Calculated properties

| compound | case | method | remark | result |
|---|---|---|---|---|
| gas-phase reaction SiH2(NEt2)2 → SiH3(NEt2) + EtN=CHMe | - | transition-state theory on r2SCAN-D4//PBE0-D3(BJ) | not checked against measurements | log10 of the high-pressure rate constant in s⁻¹ (200 °C) -18.0; log10 of the high-pressure rate constant in s⁻¹ (300 °C) -12.6; log10 of the high-pressure rate constant in s⁻¹ (400 °C) -8.7 |
| amorphous HfO2 film surface with an areal OH density of 6.7/nm² | reaction O-H* + Hf(MeCp)2Me(OMe) → O-Hf(MeCp)2Me* + MeOH (Hf(MeCp)2Me(OMe) = methoxo(methyl)bis(methylcyclopentadienyl)hafnium) at a full inhibitor layer of (dimethylamino)trimethylsilane (bound by SiMe3(NMe2) + H* → SiC3H9* + C2H7N; 2.5 per nm²), less one molecule per cell,, 1.19 nm² cell | r2SCAN+rVV10 | one patch of a glass that a learned potential made | Bader charge of the reacting H atom at the transition state 0.64 e; Bader charge of the reacting Hf atom at the transition state 2.27 e |
| clean Cu(111) surface | Ti atom (bonded to 4 Br, and to 3 Cu of the surface) of intact adsorbed TiBr4, coverage 1.14 per nm² | RPBE ΔSCF on r2SCAN+rVV10 geometries | not checked against measurements; less sure for a transition metal in a compound | core-level Ti 2p3/2 binding-energy shift (relative to Ti bonded to 4 Br in gaseous TiBr4, after adding the adsorbate-free surface's work function) -4.35 eV |
| surface obtained from bare a-InGaZnO4 by exchanging 6.0 O per nm² for 2 Cl apiece | reaction O(surface) + Cl2(g) → 2 Cl(surface) + 1/2 O2(g), 1.16 nm² cell | rev-vdW-DF2//r2SCAN+rVV10 | not checked against measurements; a rebuilt layer, which a real surface needn't reach; one patch of a glass that a learned potential made | mean reaction energy (from zero up to this coverage) -1.17 eV |